Calculated properties

Crystal & Theory & Remark & Result \\
\hline
SiO$_{2}$-K$_{2}$O-MgO glass (molar ratio 82.8:7.5:9.7) & r2SCAN+rVV10 & a learned potential made the glass; the cells have voids & mean Born effective charge of potassium 1.18 e; mean Born effective charge of magnesium 1.94 e; mean Born effective charge of oxygen -1.61 e; mean Born effective charge of silicon 3.12 e \\
amorphous Sb50Te50 & r2SCAN with HSE06's shift & a learned potential made the glass; this method failed a lab check: Tauc gap, between like materials & theoretical Tauc gap 0.591 eV \\